{"formula": "ordered Mg₀.₆Zn₀.₄O", "sg": "C2/m", "xc": "DFT (PBE)", "smallest first-neighbour distance of magnesium [Å]": 2.115, "longest Mg bond length in the first coordination shell [Å]": 2.141}
{"formula": "Zn₄CdMgO₆", "sg": "P2/m", "xc": "DFT (r2SCAN)", "smallest first-neighbour distance of magnesium [Å]": 2.153, "longest Mg bond length in the first coordination shell [Å]": 2.178}
{"formula": "Mg₂SiGeN₄", "sg": "Pc", "xc": "DFT (PBEsol)", "smallest first-neighbour distance of magnesium [Å]": 2.061, "longest Mg bond length in the first coordination shell [Å]": 2.114}
{"formula": "Mg3Zn2CdO6", "sg": "Pm", "xc": "DFT (r2SCAN)", "smallest first-neighbour distance of magnesium [Å]": 1.947, "longest Mg bond length in the first coordination shell [Å]": 2.003}